DFT results

cubic gallium arsenide, defect pair of a Mg-on-Ga substitution and the As vacancy, charge state 0 by DFT-r2SCAN -> net Bader charge of one arsenic atom located 4.7 Å from the centre of the defect -0.66 e, average partial charge from Bader analysis of 2 arsenic atoms 4.8 Å away from the defect center -0.65 e